{"compound": "Zn5CdS2Se4", "space_group": "P1, triclinic", "method": "r2SCAN", "crystal density [g/cm^3]": 5.025, "mean NN distance [Å]": 2.392, "lattice parameter a [Å]": 6.911, "cell parameter along the b axis [Å]": 6.912, "cell length c [Å]": 6.931, "average nearest-neighbor distance at the 4-coordinate Zn site [Å]": 2.423}
{"compound": "PtBiSn6", "space_group": "R-3, rhombohedral", "method": "PBEsol", "crystal density [g/cm^3]": 8.711, "mean NN distance [Å]": 2.733, "lattice parameter a [Å]": 6.925, "cell length c [Å]": 15.37, "average nearest-neighbor distance at the 6-coordinate Bi site [Å]": 3.111}
{"compound": "PbGe4Se3Te2", "space_group": "I4mm, tetragonal", "method": "r2SCAN", "crystal density [g/cm^3]": 6.187, "mean NN distance [Å]": 2.682, "lattice parameter a [Å]": 4.166, "cell length c [Å]": 30.61, "average nearest-neighbor distance at the 6-coordinate Pb site [Å]": 3.071}
{"compound": "Mn2Co5Si", "space_group": "Pbam, orthorhombic", "method": "r2SCAN", "remark": "doubtful: the cells may differ in a second way, such as a distortion that only some of them made, so their differences needn't come from the stated change", "crystal density [g/cm^3]": 7.952, "mean NN distance [Å]": 2.419, "lattice parameter a [Å]": 4.839, "cell parameter along the b axis [Å]": 9.545, "cell length c [Å]": 3.912, "average nearest-neighbor distance at the 12-coordinate Co site [Å]": 2.552}
{"compound": "Pb2FeWO6", "space_group": "Fm-3m, cubic", "method": "r2SCAN", "crystal density [g/cm^3]": 9.794, "mean NN distance [Å]": 2.128, "lattice parameter a [Å]": 7.983, "average nearest-neighbor distance at the 6-coordinate Fe site [Å]": 2.050, "experiment": "a = 8.05 Å"}
{"compound": "Ba2AlSiP", "space_group": "P21/m, monoclinic", "method": "r2SCAN", "crystal density [g/cm^3]": 3.670, "mean NN distance [Å]": 2.669, "lattice parameter a [Å]": 7.926, "cell parameter along the b axis [Å]": 4.353, "cell length c [Å]": 9.912, "conventional unit cell angle β [°]": 107.3}
{"compound": "Cd2MnReO6", "space_group": "Fm-3m, cubic", "method": "PBEsol", "remark": "doubtful", "crystal density [g/cm^3]": 8.257, "mean NN distance [Å]": 2.074, "lattice parameter a [Å]": 7.675, "average nearest-neighbor distance at the 12-coordinate Cd site [Å]": 2.713}
{"compound": "15R-ZnS", "space_group": "R3m", "method": "HSE06", "crystal density [g/cm^3]": 4.052, "mean NN distance [Å]": 2.349, "lattice parameter a [Å]": 3.835, "cell length c [Å]": 47.02, "shortest Zn nearest-neighbor distance [Å]": 2.348, "experiment": "a = 3.82, c = 46.8 Å (15R, hexagonal axes); ZnS (phase not stated): density 3980 kg/m³ (298 K)"}
{"compound": "B4N2PSb", "space_group": "R3m, rhombohedral", "method": "r2SCAN+rVV10", "crystal density [g/cm^3]": 4.356, "mean NN distance [Å]": 1.709, "lattice parameter a [Å]": 2.863, "cell length c [Å]": 36.08, "average first-shell bond length around the B site [Å]": 1.712}
{"compound": "PbSiGe2", "space_group": "Amm2, orthorhombic", "method": "r2SCAN", "crystal density [g/cm^3]": 6.056, "mean NN distance [Å]": 2.491, "lattice parameter a [Å]": 4.150, "cell parameter along the b axis [Å]": 8.402, "cell length c [Å]": 11.97, "average nearest-neighbor distance at the 4-coordinate Pb site [Å]": 2.697}
{"compound": "CePd2In", "space_group": "Fm-3m", "method": "PBEsol", "crystal density [g/cm^3]": 9.862, "mean NN distance [Å]": 2.946, "lattice parameter a [Å]": 6.804, "average nearest-neighbor distance at the 8-coordinate Pd site [Å]": 2.946}
{"compound": "PdGe (palladium monogermanide)", "space_group": "P63/mmc, hexagonal", "method": "r2SCAN", "crystal density [g/cm^3]": 8.829, "mean NN distance [Å]": 2.564, "lattice parameter a [Å]": 3.670, "cell length c [Å]": 5.775, "shortest Pd nearest-neighbor distance [Å]": 2.564}
{"compound": "Lu2C", "space_group": "P-3m1, trigonal", "method": "r2SCAN", "crystal density [g/cm^3]": 9.573, "mean NN distance [Å]": 2.404, "lattice parameter a [Å]": 3.488, "cell length c [Å]": 5.959, "average nearest-neighbor distance at the 3-coordinate Lu site [Å]": 2.404}
{"compound": "CoW3", "space_group": "Fm-3m, cubic", "method": "PBEsol", "crystal density [g/cm^3]": 17.46, "mean NN distance [Å]": 2.662, "lattice parameter a [Å]": 6.147, "average nearest-neighbor distance at the 8-coordinate Co site [Å]": 2.662}
{"compound": "AgCuIn2", "space_group": "P-6m2, hexagonal", "method": "r2SCAN", "crystal density [g/cm^3]": 8.673, "mean NN distance [Å]": 2.797, "lattice parameter a [Å]": 3.185, "cell length c [Å]": 8.738, "average nearest-neighbor distance at the 12-coordinate Ag site [Å]": 3.081}
{"compound": "VWO4", "space_group": "Pmc21, orthorhombic", "method": "r2SCAN", "crystal density [g/cm^3]": 7.141, "mean NN distance [Å]": 1.922, "lattice parameter a [Å]": 2.879, "cell parameter along the b axis [Å]": 5.009, "cell length c [Å]": 9.635, "average nearest-neighbor distance at the 6-coordinate W site [Å]": 1.986}
{"compound": "CuHg2GaSe4", "space_group": "Aem2, orthorhombic", "method": "r2SCAN", "crystal density [g/cm^3]": 6.944, "mean NN distance [Å]": 2.478, "lattice parameter a [Å]": 8.433, "cell parameter along the b axis [Å]": 8.339, "cell length c [Å]": 11.57}
{"compound": "In2Au4SbAs", "space_group": "I4/mmm, tetragonal", "method": "PBEsol", "crystal density [g/cm^3]": 11.71, "mean NN distance [Å]": 2.745, "lattice parameter a [Å]": 5.550, "cell length c [Å]": 11.17, "average nearest-neighbor distance at the 6-coordinate As site [Å]": 2.748}
{"compound": "Ti5Hf", "space_group": "Amm2", "method": "r2SCAN", "crystal density [g/cm^3]": 6.364, "mean NN distance [Å]": 2.904, "lattice parameter a [Å]": 4.701, "cell parameter along the b axis [Å]": 2.992, "cell length c [Å]": 15.50, "average nearest-neighbor distance at the 12-coordinate Hf site [Å]": 2.977}
{"compound": "SeS2 (selenium disulfide)", "space_group": "P-3m1, trigonal", "method": "r2SCAN+D3(BJ)", "crystal density [g/cm^3]": 3.768, "mean NN distance [Å]": 2.512, "lattice parameter a [Å]": 3.538, "cell length c [Å]": 5.818, "shortest Se nearest-neighbor distance [Å]": 2.512}
{"compound": "W2Mn3Au", "space_group": "P63/mmc, hexagonal", "method": "PBEsol", "crystal density [g/cm^3]": 15.40, "mean NN distance [Å]": 2.429, "lattice parameter a [Å]": 4.749, "cell length c [Å]": 8.055, "average nearest-neighbor distance at the 16-coordinate W site [Å]": 2.844}
{"compound": "NaBiS2 (sodium bismuth sulfide)", "space_group": "R-3m, rhombohedral", "system": "started as P-3m1", "method": "PBEsol", "crystal density [g/cm^3]": 5.244, "mean NN distance [Å]": 2.841, "lattice parameter a [Å]": 4.013, "cell length c [Å]": 20.16, "shortest Bi nearest-neighbor distance [Å]": 2.819}
{"compound": "Cu2C2N2TeSe", "space_group": "P3m1, trigonal", "method": "r2SCAN", "crystal density [g/cm^3]": 3.711, "mean NN distance [Å]": 1.540, "lattice parameter a [Å]": 4.184, "cell length c [Å]": 22.77, "average first-shell bond length around the Te site [Å]": 2.045}
{"compound": "CuNb2Sb3", "space_group": "P-4m2, tetragonal", "method": "r2SCAN", "crystal density [g/cm^3]": 8.577, "mean NN distance [Å]": 2.791, "lattice parameter a [Å]": 3.762, "cell length c [Å]": 8.409, "average nearest-neighbor distance at the 9-coordinate Nb site [Å]": 2.883}
{"compound": "YPdAu4", "space_group": "Cmcm, orthorhombic", "method": "r2SCAN", "crystal density [g/cm^3]": 14.66, "mean NN distance [Å]": 2.753, "lattice parameter a [Å]": 5.589, "cell parameter along the b axis [Å]": 16.59, "cell length c [Å]": 4.803, "shortest Au nearest-neighbor distance [Å]": 2.707}
{"compound": "RhC4N2H4Br2", "space_group": "Cmmm", "method": "r2SCAN+rVV10", "crystal density [g/cm^3]": 3.519, "mean NN distance [Å]": 1.432, "lattice parameter a [Å]": 6.851, "cell parameter along the b axis [Å]": 12.37, "average nearest-neighbor distance at the 2-coordinate Rh site [Å]": 2.027}
{"compound": "Rb2PbHfSe4", "space_group": "P-1, triclinic", "system": "P-1 order", "method": "r2SCAN", "crystal density [g/cm^3]": 5.969, "mean NN distance [Å]": 2.887, "lattice parameter a [Å]": 8.622, "cell parameter along the b axis [Å]": 9.280, "cell length c [Å]": 10.98}
{"compound": "NaZnAs", "space_group": "P63/mmc, hexagonal", "method": "HSE06", "crystal density [g/cm^3]": 4.099, "mean NN distance [Å]": 2.695, "lattice parameter a [Å]": 4.181, "cell length c [Å]": 8.740, "average nearest-neighbor distance at the 12-coordinate Na site [Å]": 3.256}
{"compound": "Pb4MgSeTe4", "space_group": "I4/mmm, tetragonal", "method": "r2SCAN", "crystal density [g/cm^3]": 7.307, "mean NN distance [Å]": 2.991, "lattice parameter a [Å]": 4.563, "cell length c [Å]": 31.49, "average nearest-neighbor distance at the 6-coordinate Mg site [Å]": 3.099}
{"compound": "GeBiTe3", "space_group": "R-3, rhombohedral", "method": "HSE06+D3", "crystal density [g/cm^3]": 6.498, "mean NN distance [Å]": 2.664, "lattice parameter a [Å]": 7.343, "cell length c [Å]": 21.82, "average nearest-neighbor distance at the 4-coordinate Ge site [Å]": 2.542}
{"compound": "TiTaMo2O6", "space_group": "R3, rhombohedral", "method": "r2SCAN", "remark": "doubtful: a missing or small moment may come from starting with too little spin, or none", "crystal density [g/cm^3]": 7.906, "mean NN distance [Å]": 2.049, "lattice parameter a [Å]": 4.848, "cell length c [Å]": 16.00, "average nearest-neighbor distance at the 6-coordinate Ta site [Å]": 2.106}
{"compound": "NiAu", "space_group": "R-3m", "method": "r2SCAN", "remark": "doubtful", "crystal density [g/cm^3]": 14.83, "lattice parameter a [Å]": 2.788, "average nearest-neighbor distance at the 12-coordinate Ni site [Å]": 2.728}